Calculated properties

When the (010) surface of BaCo4InO7 [P1] (ending in Co over O and Co2O3, from the bulk band edges) is calculated with r²SCAN+U, the CBM depth below vacuum is 4.41 eV.

In experiments on Y2O3 (Ia-3), the electron affinity is 1.84 eV. We ran r2SCAN on the (100) facet of B-type Y₂O₃ (top layer YO, then O, from the bulk band edges) and found that its CBM depth below vacuum is 0.12 eV.

We ran r²SCAN+rVV10 on the (001) facet of AgGaGeSe₄ [I-4, No. 82] (top layer 2 Se, then AgGa, from the bulk band edges) and found that its CBM depth below vacuum is 4.35 eV.

We ran r2SCAN on the (31-1) facet of Ca₂ScTaN₄ [P2/m, No. 10] (top layer Ca₂ScTaN₄, then Ca₂ScTaN₄, from the bulk band edges) and found that its CBM depth below vacuum is 2.72 eV.